Simulation summary

Crystal  Symmetry  Case  Theory  Remark  Result
Bi2Sb2Se3Te3  C2/m  neutral antimony-site vacancy (V_Sb), 30-atom simulation cell  r²SCAN+D3(BJ)  -  mean outward relaxation of the nearest neighbours around the defect 0.017 Å; greatest distance moved by any host atom 0.146 Å
W  Pm-3n  -  r²SCAN+SOC  -  density of electronic states g(E) within roughly 0.4 eV on either side of the Fermi level 0.364 states/eV per atom
(110)-oriented SbPS4 surface  C2221  10.9 Å thin film  TASK  doubtful: the cells may differ in a second way, such as a distortion that only some of them made, so their differences needn't come from the stated change  VBM depth below vacuum 6.5 eV
Ti2GaC  R-3m  (11-20) surface, 9.1 Å film  DFT-LDA  -  density of electronic states g(E) within roughly 0.2 eV on either side of the Fermi level 0.724 states/eV per atom
Sr2Au3CuGa4  C222  -  r2SCAN meta-GGA  -  density of electronic states g(E) within roughly 0.4 eV on either side of the Fermi level 0.431 states/eV per atom
Au5Cu4Al  P4/mmm  Pd substituting for Au (next to 2 Au and 8 Cu), 1 in 20  r2SCAN meta-GGA  -  energy of substitution -0.2 eV
Mg5S4Te  I4/m  -  PET-OMAD-S (machine-learned potential)  -  E_form -1.3 eV per atom
Cu2MnSbS4  I-42m  neutral manganese-site vacancy (V_Mn), 32-atom simulation cell  GGA-PBEsol  -  density of electronic states g(E) within roughly 0.4 eV on either side of the Fermi level 0.321 states/eV per atom; spin polarisation in the vicinity of the Fermi level 38.03 %; total magnetization of the cell 9.356 Bohr magnetons; maximum site-projected spin moment 3.971 Bohr magnetons
TaNbNi2Si2  Pmn21  -  WC  doubtful: it includes the strain energy of another functional's geometry  E_form -0.8 eV per atom
wurtzite-derived Mg2PN3  -  rhenium incorporated on the magnesium sublattice (Re_Mg), substituted fraction x = 1/16  GGA-PBEsol  -  total magnetization of the cell 3 Bohr magnetons
FrCrN2  Fd-3m  manganese incorporated on the chromium sublattice (Mn_Cr), substituted fraction x = 1/8  r²SCAN+rVV10  -  density of electronic states g(E) within roughly 0.4 eV on either side of the Fermi level 0.392 states/eV per atom
Cd3HgSe2Te2  Cm  sulfur incorporated on the tellurium sublattice (S_Te) (next to 2 Cd and 2 Hg), substituted fraction x = 1/8  HSE06 hybrid DFT  -  calculated largest spacing between adjacent energy levels near the Fermi level 0.869 eV; calculated energy gap between occupied and unoccupied states 0.869 eV